Calculated properties

Formula & Symmetry & System & Theory & Density of states within about 0.2 eV of the Fermi level [states/eV per atom] \\
\hline
(001)-oriented WTa$_2$Si$_6$ surface & C222, No. 21 & t$_{film}$ = 19.6 Å & PBE & 0.489 \\